ωB97M-V//r2SCAN+rVV10 gives the reaction RuCpEt(CO)2 → Ru(C5H5)Et(CO)* + CO (RuCpEt(CO)2 = dicarbonyl(cyclopentadienyl)(ethyl)ruthenium) at a full inhibitor layer of acetic acid (bound by AcOH + OH* → C2H3O2* + H2O; 3.4 per nm²) on a-SiO2 (4.1 OH/nm²) (supercell area of 1.45 nm²) (remark: not checked against measurements; an unconfirmed saddle; one patch of a glass that a learned potential made; the slab has a lower form) an apparent activation energy relative to the separated reactants of 1.27 eV, an E_TS − E_IS, with the adsorbed state as initial state (IS) of 2.06 eV and an E_TS(inhibited) − E_TS(uninhibited), each at its best site of 0.16 eV.